trigonal Si$_3$N$_4$ (10$\bar{1}$0)/WC (10$\bar{1}$1) | r²SCAN+rVV10 (remark: this method missed its lab check) | ion-clamped dielectric constant of the film perpendicular to its plane: 4.07